Within r²SCAN-D4//ωB97X-D3(BJ), the gas-phase ion-pair formation e⁻ + tBu-dad → (CH3)3CNCHCHNC(CH2)(CH3)2⁺ (rearranged) + H⁻ + e⁻ (parent molecule: 1,4-di-tert-butyl-1,4-diazabutadiene) (remark: not checked against measurements) is found to have a thermochemical threshold energy at 0 K of 8.12 eV.
Within RPBE, the Σ17 (223)[1-10] symmetric tilt grain boundary in rock-salt TaC (remark: not checked against measurements) is found to have a grain boundary energy of 2.090 J/m².
Within hybrid DFT (HSE06), N_O in low-density a-InGaZnO4 (5.24 g/cm³) (at an O site originally bonded to Ga at 1.86 Å, Ga at 1.88 Å, Zn at 2.04 Å) (remark: a learned potential made the glass; not checked against measurements, and a related check on crystals missed; one site in one model) is found to have a reaction energy of filling the O vacancy (negative if favourable) (from ½N2, charge 0 when empty and -1 when filled, Fermi level at the conduction band minimum) of -0.30 eV and a reaction energy of filling the O vacancy (negative if favourable) (from ½N2, charge +2 when empty and -1 when filled, Fermi level at the conduction band minimum) of 0.16 eV.
Within r²SCAN-D4/SMD//B3LYP-D4 with 12 explicit outer waters, the aqueous-phase deprotonation reaction [Ce(NO3)(H2O)7]²⁺ → [Ce(NO3)(OH)(H2O)6]⁺ + H⁺ (ligand, in any protonation state: nitrate) (remark: the same calculation in ωB97M-V/SMD missed its lab check; the method's mean absolute error on like measurements is 2.6 log units; Ce's f orbital was held fixed, which can move it by several kJ/mol) is found to have a pKa at 25 °C of 2.6.
Within PBE0-D3(BJ) on r²SCAN+rVV10 geometries, one Kr atom in amorphous phase of HfO2 (at one cell's lowest site, centred 0.35 Å from the nearest atom of the undisturbed glass, closest contact Kr to O 2.79 Å) (remark: not checked against measurements; a learned potential made the glass; bonds of the glass change) is found to have a solution energy (from the free gas, negative if bound) of 2.13 eV.
the gas-phase dissociative ionization e⁻ + HfCl(NMe2)2 → HfCl(NMe2) + NMe2⁺ + 2 e⁻ was studied in r²SCAN-D4//ωB97X-D3(BJ) (remark: not checked against measurements; the spin-orbit correction may lower a closed shell slightly too much; a ground state's spin is unsure; the ion is taken intact, though it has a lower isomer), where its thermochemical threshold energy at 0 K equals 12.57 eV.
Within r²SCAN-D4//ωB97X-D3(BJ), the reaction RuBr2(CO)2(g) + e⁻ → RuBr(CO)2⁺(g) + Br⁻(g) + e⁻ (remark: not checked against measurements) is found to have a thermochemical threshold energy at 0 K of 8.01 eV.
Within B2GP-PLYP-D3(BJ)//ωB97X-D3(BJ), gaseous TaHCl (name: chlorohydridotantalum) (remark: not checked against measurements; a ground state's spin is unsure) is found to have a vertical ionization energy of 7.68 eV, an adiabatic ionization energy of 7.40 eV, an adiabatic electron affinity of 1.39 eV and an anion vertical detachment energy of 1.56 eV.
Within DFT (r2SCAN), an H atom (neighbours Ga at 1.67 Å (which has 3 O), Ga at 1.73 Å (3 O); nearest O at 2.60 and 2.62 Å) at an O vacancy holding one H (charge +1; as H on metal; the missing O was bonded to 3 Ga; nearest metals Ga at 1.7 Å, Ga at 2.0 Å, Ga at 2.7 Å, Zn at 3.2 Å and Zn at 3.2 Å) in amorphous gallium zinc oxide with an atomic Ga:Zn ratio of 1:1 (remark: such values missed their lab check, which had only other elements; a learned potential made the glass) is found to have a quadrupole coupling C_Q of ²H of 0.055 MHz and a field-gradient asymmetry η of 0.75.
Within DFT (r2SCAN), polar orthorhombic (Pca21) Hf0.5Zr0.5O2 with Ge on 6.25% of the cation sites ((001) film at -3% biaxial strain, one quasi-random Hf15Zr15Ge2O64 cell, uniform polarization reversal through the tetragonal structure) (remark: the same calculation in r2SCAN+rVV10 missed its lab check; real films switch at far lower fields) is found to have an intrinsic coercive field from the path's steepest slope (forward) of 14.0 MV/cm and an intrinsic coercive field from the path's steepest slope (backward) of 14.2 MV/cm.
missing O atom with S added, near the boundary of amorphous HfO2 on amorphous InGaZn4O7 (0.6 Å into the amorphous InGaZn4O7 from interface 1) was studied in hybrid DFT (HSE06) (remark: one site in one model; the glass itself may hold the carrier; includes a wider rearrangement of the stack; this method missed its lab check), where its transition level above valence band of amorphous InGaZn4O7 (+4/0) equals 2.02 eV and its transition level above valence band of amorphous InGaZn4O7 (+2/0) equals 2.01 eV.
Within rev-vdW-DF2, CH3NH* → CH3N* + H* on the Si-terminated Mo3Si(110) surface (remark: this method missed its lab check) is found to have an activation barrier from the adsorbed reactant of 1.37 eV.
The reaction Si-H + HF → Si-F + H2 of one molecule with one Si-H bond in SiN:H (amorphous, H content 20 at.%, model Si44N62H26) (at one 1.47 Å bond picked as typical, with the attacked Si bonded to H at 1.47, N at 1.74, N at 1.75 and N at 1.77 Å, and the leaving H to 1 Si) was studied in transition-state theory on r²SCAN+rVV10 (remark: not checked against measurements; the glass is a bond-switching model; may be several orders of magnitude too high; no tunnelling or back reaction), where its log10 of the rate constant in s⁻¹ (once the molecule is beside the bond, 25 °C) equals -19.6 and its log10 of the rate per bond in s⁻¹ (in equilibrium with the gas at 1 bar, 25 °C) equals -19.6.
the reaction Co(Cp)* → Co(cyclo[CCHCHCHCH])* + H* on Si-terminated CoSi2(111) precovered with 2.0 Co(Cp) per nm² (1.49 nm² cell) was studied in harmonic transition-state theory on rev-vdW-DF2 (remark: this method missed its lab check on clean surfaces' barriers; only an estimate, as no saddle converged), where its log10 of the forward rate constant in s⁻¹ (200 °C) equals -5.0, its log10 of the forward rate constant in s⁻¹ (300 °C) equals -1.9, its log10 of the forward rate constant in s⁻¹ (400 °C) equals 0.4 and its log10 of the backward rate constant in s⁻¹ (300 °C, per site at unit coverages) equals 1.5.
Within r²SCAN+rVV10, wurtzite Al0.75Sc0.25N with Hf on 6.25% of the cation sites and compensating vacancies on 2.08% of the cation sites ((0001) film at -1% biaxial strain, one quasi-random Al32Sc12Hf3N48 cell, single domain) (remark: this method missed its lab check) is found to have a piezoelectric constant d33,f of a clamped film (along its normal) of 10.81 pm/V.
Within DFT (r2SCAN), the AlN(11-20) surface (P63mc) (wurtzite structure, 18.6 Å slab, relaxed in the 1×1 cell, cut between atomic planes 1.55 Å apart, with Al and N outermost on both sides) (remark: on a k-mesh that may miss the band edges) is found to have a computed band gap of the slab (with its surface states) of 3.80 eV.